Calculated properties

Calculations on conduction-band electrons in hexagonal SrIn2 [P63/mmc] with r2SCAN with spin–orbit coupling (remark: The undoped crystal's own electrons and holes change the coefficient by 10 μV/K or more up to 10²⁰ per cm³ at 300 K, up to 10²¹ at 600 K and up to 10²¹ at 900 K, and the second set's often at heavier doping and lower temperature too. Those values hang on the overlap, and on giving electrons and holes the same relaxation time. r2SCAN can close a real gap. HSE06 gives these bands no gap) yield a S (300 K, doping 1e+18 cm⁻³) of -21 uV/K, a S (300 K, doping 1e+19 cm⁻³) of -21 uV/K, a S (300 K, doping 1e+20 cm⁻³) of -24 uV/K and a S (300 K, doping 1e+21 cm⁻³) of -35 uV/K.

With r2SCAN, we obtain for Pb5Zr4TiO15 [Cm] an average volume per atom of 14 Å3/atom.

Calculations on holes in the valence band of rhombohedral ordered Ba0.5Ca0.5Te [R-3m] with HSE06 with spin–orbit coupling yield a S (900 K, doping 1e+18 cm⁻³) of 604 uV/K, a S (900 K, doping 1e+19 cm⁻³) of 407 uV/K, a S (900 K, doping 1e+20 cm⁻³) of 220 uV/K and a S (900 K, doping 1e+21 cm⁻³) of 81 uV/K.

Calculations on 4Hc-tantalum(IV) selenide [P63mc] with r2SCAN+rVV10 yield a root-mean-square displacement of Ta along one axis at 298 K of 0.077 Å and a root-mean-square displacement of Se along one axis at 298 K of 0.082 Å.